Calculated properties

compound, space group, method, long-wavelength refractive index, optical permittivity ε_opt, refractive index at 589 nm, long-wavelength refractive-index anisotropy, birefringence Δn at 589 nm, photon energy hν at the 1 per micron onset of direct absorption [eV]
PtGeS, Pca21, r²SCAN shifted to the HSE06 gap, 3.84, 14.8, 5.03, 0.027, 0.169, 1.96